HISS predicts that F on O's site in amorphous InGaZnO4 (at an O site originally bonded to Ga at 1.89 Å, Ga at 1.89 Å, In at 2.20 Å, Fermi level at the conduction band minimum, against ½F2 and ½O2) (remark: a learned potential made the glass; not checked against measurements; one site in one model; includes a lasting rearrangement of the glass) has an E_f (q = +1) of -0.60 eV.

rev-vdW-DF2 predicts that adsorbed B atom on B-precovered Ir(111), precoverage 21.3 × 10¹⁴ cm⁻² (supercell area of 1.03 nm²) (remark: this method missed its lab check on clean surfaces; the search may have missed a lower arrangement of the layer) has an energy of formation from BH3(g) and H2(g) of -1.06 eV and a coverage-induced change in adsorption energy from the clean surface (positive if weaker) of 0.42 eV.

RPBE//rev-vdW-DF2 predicts that SiH3SiH2SiH2 adsorbed on Ru/Si-terminated CsCl-type RuSi(110) precovered with 2.1 tmm per nm² (0.97 nm² cell, tmm: trimethylenemethane) (remark: the same calculation in rev-vdW-DF2 missed its lab check on clean surfaces; the surface itself rearranges; an adsorbate has partly split) has an energy of formation from SiH4(g) and H2(g) of -1.46 eV and a coverage-induced change in adsorption energy from the clean surface (positive if weaker) of 0.45 eV.

r2SCAN predicts that interstitial H near the interface of amorphous La2O3 on amorphous HfO2 (5.2 Å into the amorphous HfO2 from interface 1, bonded to 1 O at charge +1, bonded to 3 Hf at charge -1, Fermi level at the VBM of amorphous La2O3, against H2 molecules) (remark: one site in one model; the H stays a proton, with its electrons on the stack's own atoms; not checked against measurements) has an E_f (q = 0) of 2.49 eV.

HSE06 gives vacant Ga site near the interface of pseudomorphic In0.5Ga0.5As on InP(001) (8.1 Å into the In0.5Ga0.5As from interface 1, at a site bonded to 4 As, Fermi level at the VBM of In0.5Ga0.5As, against α-Ga) (remark: one site in one model; the defect moves or rebonds away from this site; a hybrid's energy for a metal is a doubtful reference; not checked against measurements) an E_f (q = +3) of 3.03 eV, an E_f (q = +2) of 3.18 eV and an E_f (q = 0) of 3.57 eV.

RPBE//rev-vdW-DF2 gives CH3O adsorbed on Mo(110) precovered with 1.8 CH2CHCHCH2 per nm² (1.12 nm² cell) (remark: the same calculation in rev-vdW-DF2 missed its lab check on clean surfaces; the layer has a lower arrangement that the search missed) a formation energy taking CH4(g), H2O(g) and H2(g) as reference states of 0.44 eV and a coverage-induced change in adsorption energy from the clean surface (positive if weaker) of 0.13 eV.

HISS gives interstitial N atom in the vicinity of the SiO2/Si3N4 interface (depth of 1.2 Å in amorphous SiO2 from interface 1, 1 N neighbor(s) in charge state +3, 3 Si neighbor(s) in charge state -3, E_F = E_VBM of a-Si3N4, referenced to molecular N2) (remark: one site in one model; the defect moves or rebonds away from this site; its depth differs with its charge; not checked against measurements) an E_f (q = +1) of 1.73 eV and an E_f (q = -1) of 4.81 eV.

r²SCAN+rVV10//rev-vdW-DF2 predicts that SiH3SiH2 on Ni/Si-terminated NiSi(111) with 6.9 preadsorbed Cl atoms/nm² (supercell area of 1.16 nm²) (remark: the same calculation in rev-vdW-DF2 missed its lab check on clean surfaces) has an energy of formation from SiH4(g) and H2(g) of -0.75 eV and a coverage-induced change in adsorption energy from the clean surface (positive if weaker) of 0.32 eV.

r²SCAN+rVV10//rev-vdW-DF2 predicts that Cu(CH3N(CH3)CH2C(CH3)O)(dmap) adsorbed on Al/Cu-terminated θ-CuAl2(101) (dmap: 1-dimethylamino-2-propoxide) (remark: the same calculation in rev-vdW-DF2 missed its lab check; a bond is so stretched that an adsorbate may be little more than its pieces) has an energy of formation from Cu(s), CH4(g), H2O(g), NH3(g) and H2(g) of 8.32 eV.

RPBE//rev-vdW-DF2 gives Al(N(CH3)3) adsorbed on Al/Cu-terminated η2-CuAl(001) (axes b < c < a) (remark: the same calculation in rev-vdW-DF2 missed its lab check) a formation energy taking Al(s), CH4(g), NH3(g) and H2(g) as the reference states of 2.88 eV.

HSE06 predicts that a near-interface H_i at the GaN(1-100)/SiO2 interface (0.1 Å into the amorphous SiO2 from interface 1, bonded to 1 O at charge +1, bonded to 1 Si at charge -1, Fermi level at the VBM of GaN, against H2 molecules) (remark: one site in one model; not checked against measurements) has an E_f (q = -1) of 3.28 eV.

HISS predicts that Se on Si's site near the interface of pseudomorphic Si0.75Ge0.25 on Si(001) (2.0 Å into the Si from interface 1, at a site bonded to 4 Si, Fermi level at the VBM of Si0.75Ge0.25, against trigonal Se and Si) (remark: one site in one model; not checked against measurements) has an E_f (q = +2) of 0.47 eV, an E_f (q = +1) of 0.98 eV and an E_f (q = 0) of 1.88 eV.

HISS predicts that O_i defect in amorphous In-Ga-Zn oxide, cation ratio In:Ga:Zn = 1:3:2 (at a site where it rests at charge 0 as a peroxide ion, with O bonded to Ga at 1.94 Å, Ga at 2.12 Å, and O bonded to Zn at 2.02 Å, Ga at 2.16 Å, Zn at 2.19 Å, Fermi level at the conduction band minimum, against ½O2) (remark: a learned potential made the glass; not checked against measurements, and a related check on crystals missed; a single hole may be bound too weakly; one site in one model; a lower form of another sort isn't counted) has an E_f (q = -1) of -0.70 eV.

r2SCAN gives H interstitial near the amorphous ZrO2/amorphous Al2O3 interface (depth of 0.3 Å in amorphous Al2O3 from interface 2, 1 O neighbor(s) in charge state +1, 2 Zr neighbor(s) in charge state -1, E_F = E_VBM of a-ZrO2, referenced to molecular H2) (remark: one site in one model; the H stays a proton, with its electrons on the stack's own atoms; not checked against measurements) an E_f (q = 0) of 2.27 eV.

RPBE//rev-vdW-DF2 predicts that Ta(NH3)Cp adsorbed on N-terminated ε-TaN(10-11) (remark: the same calculation in rev-vdW-DF2 missed its lab check) has a formation energy taking Ta(s), CH4(g), NH3(g) and H2(g) as the reference states of 5.39 eV.

HISS predicts that Zn replacing Al near the interface of an amorphous Al2O3 layer on amorphous InGa3Zn2O8 (0.7 Å into the amorphous Al2O3 from interface 1, at a site bonded to 6 O, Fermi level at the VBM of amorphous InGa3Zn2O8, against hcp Zn and fcc Al) (remark: one site in one model; not converged with the cell's size; a hybrid's energy for a metal is a doubtful reference; not checked against measurements) has an E_f (q = +1) of 5.69 eV.